DFT results

r²SCAN+rVV10 run on hydroxylated β-Ga2O3(010) surface with 5.8 terminal and 5.8 bridging OH groups per nm², surface O atom (bonded to 2 Ga, and to Si of the adsorbate; 0.6 Å below the adsorbate-free surface's top heavy atom) beside the adsorbed product of the step O-H* + Si2Cl6 → O-Si(SiCl3)Cl2* + HCl (SiCl3 = trichlorosilyl), coverage 0.73 per nm² (remark: the product may have lower forms) finished: length of the shortest oxygen–gallium bond = 1.82 Å, longest O–Ga bond = 2.10 Å, interatomic distance of the O-Si bond (substrate to adsorbate) = 1.65 Å